Calculated properties

Calculations on the dissociation of adsorbed HCOOH into adsorbed COOH and H on Cl-precovered Mo(110) (5.3 Cl atoms per nm²) (1.12 nm² cell) with rev-vdW-DF2 (remark: this method missed its lab check on clean surfaces' barriers; the barrier may be too high, as the path starts above the reactants' lowest state; the layer rearranges into a higher form than its reference, and a lower one may exist; any barrier to entering the layer is left out) yield an apparent activation energy relative to the gas-phase reactant of -0.69 eV.